Calculations on the gas-phase reaction C2H6 → C2H5 + H with PBE0-D3(BJ) (remark: not checked against measurements) yield an enthalpy of reaction at 298 K of 406.8 kJ mol⁻¹ and a ΔrS at 298 K, 1 bar of 143 J/(mol K).
Calculations on the gas-phase reaction Hf(MeCp)2Me(OMe) + H2O → Hf(MeCp)2Me(OH) + MeOH with ωB97M(2)//PBE0-D3(BJ) (remark: not checked against measurements) yield an enthalpy of reaction at 298 K of 10.7 kJ mol⁻¹.
Calculations on the gas-phase addition of Si<sub>2</sub>H<sub>6</sub> to MoO<sub>2</sub>Br<sub>2</sub> to form MoO(SiH<sub>3</sub>O)(SiH<sub>3</sub>)Br<sub>2</sub> with PBE0-D3(BJ)//ωB97X-D3(BJ) (remark: not checked against measurements) yield a ΔH<sub>rxn</sub> at 298 K of -60.9 kJ mol⁻¹.
With PBE0-D3(BJ)//ωB97X-D3(BJ), we obtain for the oxidative insertion of Ru(dmbd)(CO)<sub>2</sub> into HCl affording RuH(dmbd)Cl(CO)<sub>2</sub> in the gas phase (dmbd: 2,3-dimethylbutadiene) (remark: the same calculation in ωB97M-V missed its lab check on transition metals' reaction enthalpies; a species has a lower, rearranged form; the path may end in a higher isomer of the product) a ΔH<sub>rxn</sub> at 298 K of -96.2 kJ mol⁻¹.
With ωB97M(2)//PBE0-D3(BJ), we obtain for the gas-phase reaction Pb(OMe)2 → PbH(OMe) + HCHO (remark: not checked against measurements) an enthalpy of reaction at 298 K of 149.8 kJ mol⁻¹.
Calculations on the gas-phase abstraction Ru(PhEt)(chd) + H → Ru(cyclo[C(CHCH3)CHCHCHCHCH])(chd) + H2 (PhEt: ethylbenzene, chd: 1,3-cyclohexadiene) with ωB97M-V//ωB97X-D3(BJ) (remark: this method missed its lab check on transition metals' reaction enthalpies) yield a ΔH<sub>rxn</sub> at 298 K of -52.8 kJ mol⁻¹, a reaction free energy ΔG at 100 °C and 1 bar of -61.8 kJ mol⁻¹, a reaction free energy ΔG at 200 °C and 1 bar of -64.6 kJ mol⁻¹, a reaction free energy ΔG at 300 °C and 1 bar of -67.6 kJ mol⁻¹ and a reaction free energy ΔG at 400 °C and 1 bar of -70.7 kJ mol⁻¹.
With ωB97M(2)//PBE0-D3(BJ), we obtain for the gas-phase reaction La(nPr)3 → LaH(nPr)2 + propene (remark: not checked against measurements) an enthalpy of reaction at 298 K of 114.4 kJ mol⁻¹.
Calculations on the gas-phase reaction SiMe3(NEtMe) → SiMe3(NHMe) + C2H4 with r2SCAN-D4//PBE0-D3(BJ) (remark: not checked against measurements) yield an enthalpy of reaction at 298 K of 79.5 kJ mol⁻¹.
With ωB97M-V//ωB97X-D3(BJ), we obtain for the vapor-phase abstraction reaction of MoF<sub>5</sub> with hydrogen atoms producing MoF<sub>4</sub> and HF (remark: this method missed its lab check on transition metals' reaction enthalpies) a ΔH<sub>rxn</sub> at 298 K of -181.2 kJ mol⁻¹, a reaction free energy ΔG at 100 °C and 1 bar of -195.9 kJ mol⁻¹, a reaction free energy ΔG at 200 °C and 1 bar of -199.3 kJ mol⁻¹, a reaction free energy ΔG at 300 °C and 1 bar of -202.6 kJ mol⁻¹ and a reaction free energy ΔG at 400 °C and 1 bar of -205.5 kJ mol⁻¹.
Calculations on the gas-phase reaction Mo(OtBu)6 + H2O → Mo(OH)(OtBu)5 + tBuOH with ωB97M(2)//PBE0-D3(BJ) (remark: not checked against measurements) yield an enthalpy of reaction at 298 K of -0.1 kJ mol⁻¹.
With CCSD(T)//ωB97X-D3(BJ), we obtain for the gas-phase formation of TaClI<sub>4</sub> and Al(CH<sub>3</sub>)<sub>2</sub>I from TaI<sub>5</sub> and Al(CH<sub>3</sub>)<sub>2</sub>Cl via ligand exchange (remark: not checked against measurements) a ΔH<sub>rxn</sub> at 298 K of 2.0 kJ mol⁻¹.
Calculations on the gas-phase reaction GeMe3(NEtMe) → GeMe3(NHMe) + C2H4 with CCSD(T)//PBE0-D3(BJ) (remark: not checked against measurements) yield an enthalpy of reaction at 298 K of 74.5 kJ mol⁻¹.
With PBE0-D3(BJ), we obtain for the gas-phase reaction MoBr4 → MoBr3 + Br (remark: not checked against measurements) an enthalpy of reaction at 298 K of 278.6 kJ mol⁻¹ and a ΔrS at 298 K, 1 bar of 142 J/(mol K).
With r2SCAN-D4//ωB97X-D3(BJ), we obtain for the gas-phase oxidative addition Co(CH2CHCH2)(CO)2 + H2 → CoH2(CH2CHCH2)(CO)2 (remark: the same calculation in ωB97M-V missed its lab check on transition metals' reaction enthalpies; a species has a lower, rearranged form) a ΔH<sub>rxn</sub> at 298 K of 14.7 kJ mol⁻¹.
With ωB97M(2)//PBE0-D3(BJ), we obtain for the gas-phase reaction Ir(CH2CHCH2)(CO)3 → Ir(CO)3 + CH2CHCH2 (remark: not checked against measurements) an enthalpy of reaction at 298 K of 298.0 kJ mol⁻¹.
With RPBE//PBE0-D3(BJ), we obtain for the gas-phase reaction Co2(CO)8 → Co2(CO)7 + CO (remark: not checked against measurements; a ground state's spin is unsure) an enthalpy of reaction at 298 K of 111.0 kJ mol⁻¹.